Calculated properties

harmonic transition-state theory on r2SCAN+rVV10//rev-vdW-DF2 predicts that the reaction Ir(MeCp)(chd)* → Ir(chd)* + (MeCp)* on Ir(111) precovered with 7.4 O per nm² (1.61 nm² cell, chd: 1,3-cyclohexadiene) (remark: the same calculation in rev-vdW-DF2 missed its lab check on clean surfaces' barriers; the path may rise further; any barrier to entering the layer is left out; only an estimate, as no saddle converged; may be too fast, as any rise to the separated fragments isn't counted) has a log10 γ (reaction probability per gas-phase collision with the surface, no blocking by the layer, 300 °C) of -1.9. PBEsol on HSE06 geometries gives vanadium on the germanium site in rutile germanium dioxide (P42/mnm) (charge 0, spin 1/2, about D2h symmetry, nucleus: Ge with 6 O at 1.88 to 1.91 Å, 3.43 Å from the atom with the most spin, mean of 4 alike) (remark: the isotropic part lacks core polarization) a ⁷³Ge isotropic HF parameter a of -9.72 MHz and a ⁷³Ge dipolar hyperfine constant T (A∥ = a_iso + 2T) of -0.28 MHz. r2SCAN on HSE06 geometries predicts that the selenium-gold pair (Se_Si–Au_Si) in diamond cubic silicon (Fd-3m) (charge +2, spin 1/2, about Cs symmetry, nucleus: Si with 4 Si at 2.35 to 2.36 Å, 3.76 Å from the atom with the most spin, mean of 2 alike) (remark: the isotropic part lacks core polarization) has a ²⁹Si isotropic hyperfine coupling constant of -19.9 MHz and a b(²⁹Si) (A∥ = a + 2b) of -4.70 MHz. HISS + one-dimensional multiphonon theory with HSE06 coupling predicts that a vacancy on the magnesium sublattice (V_Mg) in B1 magnesium oxide (net spin 1 μB at charge -1 and 0 μB at charge -2) (remark: the carrier changes its orbital on the way; from an extrapolated curve; near or past the s-wave limit, so it only shows fast capture; such values missed their lab check badly, and real capture can be far faster) has a direct multiphonon-emission cross section for valence-band hole capture at 300 K, q = -2 of 7.3e-13 cm². rev-vdW-DF2 gives the reaction Hf(MeCp)2* → Hf(cyclo[C(CH2)CHCHCHCH])(MeCp)* + H* on Hf/N-terminated HfN(100) (remark: this method missed its lab check; the barrier may be too low, as DFT didn't follow the whole path) a forward barrier E_a,fwd, referenced to the adsorbed reactant of 0.59 eV. hybrid DFT (HSE06) predicts that the vacancy-vacancy pair (V_Zn–V_O) in wurtzite zinc oxide (net spin 1 μB at charge +1 and 0 μB at charge 0) (remark: such values missed their lab check) has a Franck–Condon energy E_FC in final charge state +1, from the ground-state geometry of initial charge state 0 of 0.54 eV, a Huang–Rhys factor for lattice relaxation after the charge-state change 0 → +1, evaluated in charge state +1 of 17, an effective mode energy in charge state +1, one-dimensional +1/0 configuration coordinate of 23 meV, a Franck–Condon energy E_FC in final charge state 0, from the ground-state geometry of initial charge state +1 of 0.87 eV, a Huang–Rhys factor for lattice relaxation after the charge-state change +1 → 0, evaluated in charge state 0 of 25 and an effective mode energy in charge state 0, one-dimensional +1/0 configuration coordinate of 29 meV. TASK on r2SCAN geometries predicts that cubic ZnS (F-43m) with Cl on 3.12% of the S sites (8.0×10²⁰ cm⁻³) (periodic array of neutral dopants, at the undoped r2SCAN lattice, no spin-orbit coupling) (remark: not checked against measurements) has an E_F relative to the CB edge (undoped host, rigid bands, equal number of added electrons) of 0.859 eV and a N(E_F) of the undoped host with rigid bands filled to the same electron concentration of 4.5e+21 per eV per cm³. DFT (r2SCAN) predicts that an O atom (bonded to 1 Ga and 2 Zn; 2.86 Å from the defect) at an O vacancy holding one H (charge +1; as H on metal; the missing O was bonded to 2 In and 2 Zn; nearest metals Zn at 2.0 Å, In at 2.1 Å, In at 2.4 Å, Zn at 2.5 Å and Zn at 3.5 Å) in a-InGaZnO (In:Ga:Zn = 2:1:3) (remark: not checked against measurements; a learned potential made the glass; without the cell's charged background, about 0.2 eV higher per unit of positive charge; with the core hole its sign may differ) has an O 1s binding energy shift without final-state effects, relative to the O average in the defect-free film of 0.48 eV and an initial-state O 1s core-level binding energy shift relative to the same atom in the defect-free structure of 0.09 eV. RPBE//r2SCAN+rVV10 gives the reaction ZrCp(NMe2)3 → Zr(C5H5)(NMe2)2* + NMe2* (dissociative adsorption) on bare α-quartz SiO2(0001), closed by siloxane bridges (1.44 nm² cell) (remark: not checked against measurements; another bond may react more easily; may be largely strain) an E_rxn of the product vs. separated reactants of 4.24 eV. rev-vdW-DF2 gives the elementary step TiCl4(ads) + H(ads) → TiCl3(ads) + HCl(ads) on C54-TiSi2(111) (Si termination) precovered with 17.6 H nm⁻² (1.36 nm² cell) (remark: the layer has a lower arrangement that the search missed; the barrier may be too high, as the path starts above the reactants' lowest state; the surface itself rearranges; the layer rearranges into a higher form than its reference, and a lower one may exist; the search may have missed a lower arrangement of the layer; may include a further rebuilding of the surface) a d_TS(Ti-Cl), breaking bond of 3.38 Å, a Cl-H bond length in the transition state (forming bond) of 1.34 Å, a modulus of the imaginary harmonic frequency of the transition structure on a rigid slab of 56 1/cm, a net atomic Bader charges summed over the adsorbate in the transition state of 0.06 e and a ZPE correction to E_a,fwd of -0.04 eV. DD-PBE0 on HSE06 geometries predicts that the boron-boron pair (B_C–B_C) in 3C-silicon carbide (3C polytype, charge -1, spin 1/2, about C2v symmetry, nucleus: Si with 3 C at 1.89 to 1.90 Å and 1 B at 1.92 Å, 1.92 Å from the atom with the most spin, mean of 4 alike) has a net unpaired spin inside the atomic Voronoi polyhedron of 0.002 electrons. transition-state theory on r2SCAN+rVV10 predicts that the etch step (*N)2(*NH)SiF + HF(g) → (*N)(*NH)SiF2 + *NH (HF breaking the Si-N back bond (to *N)) on β-Si3N4(0001) with 6.0 OH and 6.0 NH per nm² (1.50 nm² cell) (remark: this method missed its lab check on barriers; a higher saddle may lie on the way; the saddle may be that of another motion; the surface is metastable, as it has a lower form) has a log₁₀ of the surface reaction rate constant k (s⁻¹) from the adsorbed state at 25 °C of -10.1, a log₁₀ of the surface reaction rate constant k (s⁻¹) from the adsorbed state at 250 °C of -0.7 and a log₁₀ of the surface reaction rate constant k (s⁻¹) from the adsorbed state at 600 °C of 4.2.